Calculated properties

[vdW-DF3-opt2] BaMg2AgGe [I4mm], neutral Ge vacancy, 25-atom supercell, referenced to the pure elements (remark: doubtful: it includes the strain energy of another functional's geometry): formation energy E_f = 1.82 eV
[r2SCAN] CaCr2HfO6 [R3], neutral Cr vacancy (site 2 of 2), 40-site supercell: total spin magnetic moment of the cell = 0.000 Bohr magnetons, largest atomic spin magnetic moment = 2.487 Bohr magnetons
[PBEsol] Pb6STe5 [P-3m1], (10-10) face, t_film = 11.7 Å: surface energy γ = 0.43 J m⁻²
[HSE12s] CaYRhGa [Amm2], (010) face, t_film = 8.1 Å (remark: doubtful: it includes the strain energy of another functional's geometry): surface energy γ = 0.88 J m⁻²
[PET-OMat-S (machine-learned potential)] LiAuC2 [P-6m2], Ag dopant on an Au site, 1/12 substitution: substitution energy = 0.64 eV
[TM] CaRhSi [P4/nmm], (100) face, t_film = 14.3 Å: DOS within ~0.2 eV of E_F = 0.572 states/eV per atom
[PBEsol] Hf2ZrAgN [P2/m], P dopant on a N site, 1/6 substitution: DOS within ~0.4 eV of E_F = 0.632 states/eV per atom
[HSE06] CdZn4SSe4 [I-4m2], neutral H interstitial defect, 30-site supercell: calculated maximum gap around the Fermi energy = 1.522 eV, total spin magnetic moment of the cell = 1 Bohr magnetons, largest atomic spin magnetic moment = 0.117 Bohr magnetons